MS-PBEl predicts that orthorhombic Sc$_{3}$NiZn$_{2}$ (space group Cmmm, #65) has a density of states within about 0.2 eV of the Fermi level of 0.670 states/eV per atom. DFT (PBEsol) gives trigonal Co$_{2}$AuCu$_{3}$Sn$_{6}$ (space group P312, #149) a density of states within about 0.4 eV of the Fermi level of 0.519 states/eV per atom. r2SCAN meta-GGA gives a gallium atom occupying an aluminum lattice site (GaAl) in cubic ordered Hf$_{0.5}$Ti$_{0.5}$Al$_{2}$ (space group F-43m, #216) (1 in 32) a substitution energy of -0.01 eV. TM predicts that monoclinic KHTeOF$_{4}$ (space group P2$_{1}$, #4) has a calculated widest gap near the Fermi level of 5.208 eV and a calculated gap between filled and empty levels of 5.208 eV. HSEsol gives LaSc3O6 (space group R3) a calculated widest gap near the Fermi level of 5.978 eV and a calculated gap between filled and empty levels of 5.978 eV. BEEF-vdW predicts that a neutral ruthenium-on-vanadium antisite defect (Ru$_\text{V}$) in orthorhombic VRuCoPt (space group Pmmm, #47) (32-atom cell, from the pure elements) (remark: doubtful: it includes the strain energy of another functional's geometry) has a defect formation energy of 1.99 eV. r2SCAN meta-GGA predicts that the trigonal InAlPSb (11-20) surface (space group P3m1, #156) (8.5 Å film) has an electron affinity of 3.75 eV. r2SCAN meta-GGA predicts that a neutral tungsten monovacancy (VW) in cubic WCr$_{2}$ (space group Fd-3m, #227) (24-atom cell) has a density of states within about 0.4 eV of the Fermi level of 0.971 states/eV per atom. DFT (PBEsol) gives the tetragonal CeRh$_{2}$Ge$_{2}$ (100) surface (space group I4/mmm, #139) (4.1 Å film) (remark: doubtful) a net moment of 0.05 μB per atom. DFT (PBEsol) gives a nitrogen atom occupying an oxygen lattice site (N$_\text{O}$) (site 3 of 6) in monoclinic BaV$_{3}$O$_{8}$ (space group P2$_{1}$/m, #11) (1 in 32) a substitution energy of 3.23 eV. DFT (PBEsol) gives a nickel atom occupying a copper lattice site (NiCu) in tetragonal ZrCuGe (space group P4/nmm, #129) (1 in 8) a density of states within about 0.4 eV of the Fermi level of 0.412 states/eV per atom. HSE06 hybrid DFT gives a neutral Y-on-Pd antisite (next to 3 Tl and 6 Y) in YPdTl (space group P31m) (27-atom cell) a density of states within about 0.4 eV of the Fermi level of 0.474 states/eV per atom.